DFT results

In2SeS, two-dimensional (2D) nanosheet
functional: LDA
remark: doubtful
ionization potential (IP): 6.5 eV

Bi2Te2Se, two-dimensional (2D) nanosheet, in-plane strain: +1%, biaxial
functional: PBEsol
ionization potential (IP): 5.5 eV

BiSbSTe2, two-dimensional (2D) nanosheet, in-plane strain: -1%, biaxial
functional: PBE
ionization potential (IP): 5.1 eV

Ga2SeS, two-dimensional (2D) nanosheet
functional: PBE+D3(BJ)
remark: doubtful
ionization potential (IP): 6.0 eV

InGaS3, sheet
functional: PBEsol+SOC
remark: doubtful
ionization potential (IP): 6.9 eV

PtSSe, sheet
functional: r2SCAN
remark: doubtful
ionization potential (IP): 6.6 eV

MoO3, sheet
functional: r2SCAN
ionization potential (IP): 8.9 eV

Hf2ZrS6, sheet
functional: PBEsol
ionization potential (IP): 6.3 eV